Simulation summary

r2SCAN on r2SCAN+rVV10 geometries predicts that an O atom (bonded to C and Si; one of 2 alike) of intact adsorbed SiPh(OMe)3 on dehydrated a-SiO2 surface carrying free OH groups (1.4 per nm²) alongside strained, exposed Si atoms (0.69 nm⁻² coverage) (remark: one small patch, and a learned potential made the glass; the surface is metastable, as it has a lower form; at best metastable, as a reacted form is lower) has a ground-state QTAIM charge of O of -1.40 e, an O Bader charge (core-hole state, incl. hole charge) of -0.78 e, a ΔN_Bader of the adsorbate (core-hole state minus ground state, overestimates charge transfer) of 0.07 and an initial-state O 1s CLS range over like atoms (max − min) of 0.18 eV.

GGA-PBEsol gives a 2-atom Nb cluster on monolayer MoSe2 (lowest form found, unreacted with the surface) (remark: the same calculation in r2SCAN+rVV10 missed its lab check; rests on an intact structure that is metastable against reacting with the surface; the program warned about an electronic state) a per-atom atomisation energy of the adsorbed cluster into gas-phase atoms, leaving the clean slab of 3.94 eV.

r2SCAN + T-matrix predicts that N on O's site in monoclinic HfO2 [P21/c] (threefold O site, charge +4, 1 unpaired electron, N relaxed off the site, like an interstitial beside a vacancy) (remark: not checked against measurements; the defect's scattering is probably a little low; a charged defect's resonance can depend on the cell's size; leaves out scattering by the defect's spin or reorientation; the host's anharmonic force constants fit less well than usual) has a lowest phonon scattering resonance frequency (sharp or broad) from phase-shift analysis of 5.1 THz.

rev-vdW-DF2 predicts that the band of the rock of BH2 bonded to two Ge (mixed with the twist of BH2 bonded to two Ge; one mode per cell) at the reacting site after the step B2H6(g) → BH3* + BH3(g) (at two bonded surface atoms (bare Ge and bare Ge)) on otherwise H-saturated Ge(110) surface (A_cell = 1.4 nm²) (remark: not checked against measurements; the product may have lower forms) has an IR intensity per cell with the field normal to the surface of 0.0 km/mol.

optB88-vdW on rev-vdW-DF2 geometries predicts that an ordered monolayer of the sulfonic acid C10H5F17O3S (R-SO3H → RSO3* + ½ H2, R = 1H,1H,2H,2H-perfluorodecyl) on bare Al(111) (3.63 molecules per nm², 1 per cell) (remark: not checked against measurements; noisy by about 0.05 eV) has a bare-substrate work function of 4.23 eV.

rev-vdW-DF2 gives atomic F on the Si-terminated hexagonal MoSi2(10-11) surface (F adlayer at 5.6 at./nm² (4 at./cell), energetically preferred site of the most weakly held atom, rest of the layer still on the surface) a max. host atom displacement (combined effect of all F in the cell) of 0.92 Å and an energy cost of the host-lattice distortion caused by all F atoms in the cell together of 1.07 eV.

rev-vdW-DF2//r2SCAN+rVV10 gives the etch step (*N)2(*NH)Si(OH) + HF(g) + NH3(g) → (*N)(*NH)SiF(OH) + *NH + NH3(g) (HF breaking the Si-N back bond (to *N), with NH3 as the proton's relay) on (0001)-oriented β-Si3N4 covered by OH and NH species at respective areal densities of 6.0 and 6.0 per nm² (1.50 nm² slab model) (remark: r2SCAN+rVV10 missed its lab check on barriers; a higher saddle may lie on the way; the saddle covers only a later part of the step; the surface is metastable, as it has a lower form) a relative TS energy (separated reactants = 0) of -0.07 eV.

HSE06 on r2SCAN geometries predicts that an O atom (bonded to 1 In, 1 Ga and 2 Zn; 2.60 Å from the defect) at interstitial H (charge +1; as a hydroxyl; nearest metals In at 2.4 Å, In at 2.4 Å, Ga at 2.4 Å, Zn at 2.6 Å and Zn at 3.2 Å) in a-InGaZnO (In:Ga:Zn = 3:1:2) (remark: such values missed their lab check; a learned potential made the glass) has an oxygen-17 quadrupolar coupling C_Q of -4.50 MHz.

rev-vdW-DF2 gives an isolated Mg adatom on clean β-Mo2N(001) (remark: the same calculation in r2SCAN+rVV10 missed its lab check on barriers) a lowest-barrier direction's hop activation energy of 0.363 eV.

r²SCAN predicts that an O atom (bonded to 2 In and 2 Ga; to 2 In and 1 Ga without the defect; 3.65 Å from the defect) at an O vacancy holding one H (charge -1; as H on metal; the missing O was bonded to 1 In, 2 Ga and 1 Zn; nearest metals In at 1.6 Å, Ga at 2.0 Å, Ga at 2.1 Å, Zn at 2.7 Å and Ga at 3.5 Å) in a-InGaZnO (In:Ga:Zn = 2:3:1) (remark: such values missed their lab check; a learned potential made the glass; it may ionize in a larger cell; metals trap two of the electrons, and in HSE06 such forms are almost never as stable as charge +1) has an oxygen-17 quadrupolar coupling C_Q of -2.81 MHz and an asymmetry parameter of the nuclear quadrupole interaction of 0.38.

HSE06 on r2SCAN geometries predicts that a hydroxyl's H at an O vacancy holding two H (charge +2) in amorphous InZnO_x (In/Zn = 5/1) (remark: such values missed their lab check, which had only other elements; a learned potential made the glass; some sites include a lasting rearrangement of the glass) has a site-averaged ²H NMR quadrupolar coupling magnitude C_Q (7 sites) of 0.243 MHz, a ²H C_Q magnitude (min. of 7 sites) of 0.153 MHz, an upper end of the range of ²H C_Q magnitudes at 7 sites of 0.300 MHz and a SD (1σ) of abs(C_Q) for ²H over 7 sites of 0.055 MHz.

r2SCAN on HSE06 geometries gives a defect pair of Ga replacing Ge and Al replacing Ge in rutile GeO2 [P4_2/mnm] (charge 0, spin 1, about Cs symmetry, nucleus: Ge with 6 O at 1.83 to 1.95 Å, 1.95 Å from the atom with the most spin) a ⁷³Ge NQCC (eQV_zz/h) of 18.7 MHz and an atomic spin population (Voronoi partitioning) of -0.009 electrons.

LAK on r2SCAN geometries predicts that an In atom (bonded to 5 O; 3.56 Å from the defect) at interstitial H (charge -1; as H on metal; nearest metals In at 1.8 Å, In at 2.3 Å, Ga at 2.5 Å, In at 3.2 Å and Ga at 3.5 Å) in amorphous In-Ga oxide (In:Ga = 2:1) (remark: such values missed their lab check, which had only other elements; a learned potential made the glass; usually not the lowest form at this charge) has a ¹¹⁵In nuclear quadrupole coupling constant (C_Q) of 362 MHz.

r2SCAN+rVV10 gives octafluorocyclobutane adsorbed on bare Ta(110) (molecular adsorption, coverage 0.81 nm⁻²) a minimum non-bonding separation of adsorbate F from surface Ta of 3.29 Å.

r2SCAN on HSE06 geometries predicts that O on N's site next to Zr on Al's site in wurtzite AlN [P63mc] (charge 0, spin 1, about Cs symmetry, nucleus: Al with 4 N at 1.84 to 1.90 Å, 3.26 Å from the atom with the most spin, mean of 2 alike) (remark: the ground state is unsure; the sign means little, as η is near 1) has an aluminum-27 nuclear quadrupole coupling eQV_zz/h of -2.48 MHz.

r2SCAN molecular dynamics predicts that the W PKA in WSe2 (2H phase, one run with a 17.2 eV PKA bonded to 6 Se atoms, 150-atom cell at 0 K, r2SCAN+rVV10 lattice constants, PKA launched ~3° off [0001] and 48° from the vector to a bonded neighbour, aimed 0.2 Å wide of the Se atom 4.9 Å in front) has a time at which the potential energy reaches its maximum of 189.3 fs, a PKA displacement at the potential energy maximum of 2.95 Å, a Se–Se distance of closest approach in the simulation cell of 2.60 Å, a minimum Se–W distance reached in the cell of 2.13 Å and a W–W distance of closest approach in the simulation cell of 2.95 Å.

LAK on r2SCAN geometries gives an In atom (bonded to 5 O; to 6 O without the defect; 3.79 Å from the defect) at an O vacancy with one H 2.3 Å away (charge -1; as H on metal; the missing O was bonded to 3 In and 1 Ga; the metals nearest to the vacant site are In at 1.9 Å, In at 1.9 Å, Ga at 2.1 Å, In at 2.6 Å and Ga at 3.6 Å) in a-InGaZnO4 (remark: such values missed their lab check, which had only other elements; a learned potential made the glass; it may ionize in a larger cell; metals trap two of the electrons, and in HSE06 such forms are almost never as stable as charge +1) a ¹¹⁵In nuclear quadrupole coupling constant (C_Q) of 134 MHz.

GGA-PBEsol gives polar orthorhombic (Pca21) ZrO2 with Sn on 6.25% of the cation sites ((001)-oriented film at 0% biaxial strain, single Zr30Sn2O64 special quasirandom structure) (remark: not checked against measurements) a unit-cell edge length a of 5.263 Å, a cell parameter b of 5.048 Å and a c lattice parameter of 5.074 Å.

ωB97M-V/SMD//B3LYP-D4 gives the aqueous cleavage of the Si-O bond of Si(C2H5)(CH3)2-OSiH3 (a cluster model of a silylated oxide or low-k film) by HF (3 further explicit waters, etchant at 1 mol/L, direct path with no adduct) (remark: this method missed its lab check) a gas-phase electronic contribution to ΔG‡ at 25 °C of 84.2 kJ/mol, a ΔΔG‡_solv (continuum model, 25 °C) of -39.0 kJ/mol, a zero-point vibrational energy (ZPVE) contribution to the Gibbs energy of activation at 25 °C of 4.3 kJ/mol, a finite-temperature enthalpy correction to the Gibbs free energy barrier (without ZPVE) at 25 °C of -2.9 kJ/mol and an activation entropy term −TΔS‡ at 25 °C of 58.6 kJ/mol.

RPBE predicts that substitutional Mg on the Si site at the Si-terminated CoSi2(111)/N-terminated WC-type TaN(0001) coincidence interface (solute coverage 1 atom per 0.86 nm², 7:12 coincidence cell, 10.9° rotation, TaN strained -2.2% and -2.2%) (remark: the same calculation in r2SCAN missed its lab check; an idealized interface, with no sites tried inside the TaN; a lower structure may exist; the clean interface may be only metastable; the conductor would break within itself first; the fracture surfaces are metastable) has a Rice-Wang ΔW_sep per solute, solute retained on the cleaved TaN surface (< 0 embrittling) of -0.87 eV.

ωB97M-V/SMD//B3LYP-D4 predicts that the second transition state in the aqueous cleavage of the Hf-N bond of Hf(OH)3-NHHf(OH)3 (a cluster model of the oxidised surface of a nitride of Hf) by HF with H3O⁺ (3 further explicit waters, etchant at 1 mol/L, its parts already together, a path on which the metal first binds the new group; at this point: Hf-N breaks and H transfer) has a Wiberg bond index (WBI) for the Hf-N bond to the departing group of 0.13, a charge of the central Hf in Knizia's intrinsic atomic orbital scheme of 1.78 e and a leaving N atom charge (IAO) of -0.99 e.

rev-vdW-DF2 predicts that the HCOOH* → HCOO* + H* step on ruthenium(0001) carrying 1.9 preadsorbed 1,3-cyclohexadiene (chd) molecules per nm² (1.59 nm² cell, chd: 1,3-cyclohexadiene) (remark: this method missed its lab check on clean surfaces' barriers; any barrier to entering the layer is left out) has an ETS − E(gas-phase reactant) of -0.63 eV.

r2SCAN+rVV10//rev-vdW-DF2 gives CH3CH2I* dissociating into CH2CH2I* and H* on Mo (110) precovered with 1.1 methylbenzene per square nanometre (lateral cell area: 1.75 nm²) (remark: the same calculation in rev-vdW-DF2 missed its lab check on clean surfaces' barriers; the path may rise further; only an estimate, as no saddle converged; further bonds break past the saddle) an Ea from the adsorbed reactant of 0.09 eV.

ωB97M-V//ωB97X-D3(BJ) predicts that the exchange reaction WHF5(g) + AlH3(g) → WH2F4(g) + AlH2F(g) (remark: not checked against measurements) has an enthalpy change from reactants to products at 298 K of -99.8 kJ/mol, a molar Gibbs energy change on reaction at 100 °C and a pressure of 1 bar of -101.7 kJ/mol, a molar Gibbs energy change on reaction at 200 °C and a pressure of 1 bar of -102.4 kJ/mol, a molar Gibbs energy change on reaction at 300 °C and a pressure of 1 bar of -103.0 kJ/mol and a molar Gibbs energy change on reaction at 400 °C and a pressure of 1 bar of -103.7 kJ/mol.

HSE06 on r2SCAN geometries gives an In atom (bonded to 6 O at 2.13 to 2.36 Å) in a-InGaZnO (In:Ga:Zn = 2:1:3) (pristine structure from quench run 3) (remark: such values missed their lab check, which had only other elements; a learned potential made the glass; the sign means little, as η is near 1) a ¹¹⁵In nuclear quadrupole coupling constant (C_Q) of -121 MHz.

PBEsol ΔSCF on HSE06 geometries predicts that an O atom (bonded to 1 Si at 1.59 Å and 1 Ga at 1.80 Å with an angle of 126°; 4.1 Å from the defect's centre; 0.9 Å into the amorphous SiO2 from the interface at the Ga face (0001) of GaN) at an N vacancy with added O (charge 0; spin moment 1 μB; 1.4 Å into the GaN from the interface at the Ga face (0001) of GaN) in a stack of SiO2 on the polar faces of GaN (remark: atoms' shifts narrowly missed their lab check; one small model of the interface) has a ΔEB^initial(O 1s) vs. the same atom without the defect of -1.10 eV and a core-hole screening contribution to the O 1s shift with respect to the same atom in the absence of the defect of 0.25 eV.

HSE predicts that a defect pair of interstitial H and N replacing As in ZB GaAs (spin-polarized, total moment 1 μB at charge state 0 and 0 μB at charge state -1, not the lowest-energy structure but a metastable one at charge state 0) (remark: from an extrapolated curve; such values missed their lab check) has a lattice relaxation energy in charge state 0, starting from the relaxed structure of charge state -1 of 0.83 eV.

r2SCAN ΔSCF gives an O atom (neighbours Ga at 1.83 Å (which has 4 O), Ga at 1.86 Å (5 O), Ga at 2.05 Å (5 O); H at 2.28 Å; 2.28 Å from the defect) at interstitial H (charge -1; as H on metal; nearest metals Ga at 1.5 Å, Ga at 1.7 Å, Ga at 2.9 Å, In at 3.0 Å and In at 3.3 Å) in amorphous InGaO_x (In/Ga = 1/1) (remark: not checked against measurements; a learned potential made the glass; usually not the lowest form at this charge; without the cell's charged background, about 0.2 eV higher per unit of positive charge) an O 1s core-level shift (CLS) from the mean O binding energy in the pristine film of 0.03 eV.

r²SCAN gives an In atom (bonded to 6 O at 2.08 to 2.25 Å) in amorphous InGaO_x (In/Ga = 3/1) (pristine structure from quench run 7) (remark: such values missed their lab check, which had only other elements; a learned potential made the glass) a ¹¹⁵In nuclear quadrupole coupling constant (C_Q) of 142 MHz and an asymmetry parameter of the nuclear quadrupole interaction of 0.35.

HSE gives Ir replacing Al in corundum (Al2O3) (charge -1, spin 1/2, about C1 symmetry, nucleus: Al with 6 O at 1.82 to 2.03 Å, 2.75 Å from the atom with the most spin) an aluminum-27 nuclear quadrupole coupling eQV_zz/h of -2.12 MHz, a nuclear quadrupole coupling asymmetry η of 0.65, an atomic spin population (Voronoi partitioning) of 0.000 electrons, a local s-channel spin population (PAW-sphere projection) of -0.001 electrons and an integrated p spin density inside the atomic PAW sphere of -0.001 electrons.

transition-state theory with Eckart tunneling on ωB97M-V//ωB97X-D3(BJ) gives the gas-phase protolysis TaI5 + HN(CH3)2 → Ta(N(CH3)2)I4 + HI (remark: this method missed its lab check on rates; part of the path wasn't followed, so the barrier may be higher) a log₁₀ of the rate coefficient in cm³ molecule⁻¹ s⁻¹ at 100 °C in the high-pressure limit of -17.9, a log₁₀ of the rate coefficient in cm³ molecule⁻¹ s⁻¹ at 200 °C in the high-pressure limit of -17.4, a log₁₀ of the rate coefficient in cm³ molecule⁻¹ s⁻¹ at 300 °C in the high-pressure limit of -17.0 and a log₁₀ of the rate coefficient in cm³ molecule⁻¹ s⁻¹ at 400 °C in the high-pressure limit of -16.7.

rev-vdW-DF2 gives an ordered monolayer of the carboxylic acid C9H18O2 (R-COOH → RCOO* + H*, R = octyl, H* on a surface anion) on clean β-Ga2O3(010) slab (molecular coverage 2.91 nm⁻², 2 per periodic cell) (remark: not checked against measurements; the uncoated surface has a lower, rebuilt form) a SAM formation energy per molecule vs the unfunctionalized surface and gas-phase precursor (negative if exothermic) of -3.08 eV and an energy change per unit area on reaction of the gas with the uncoated surface (negative if energy is released) of -9.0 eV/nm².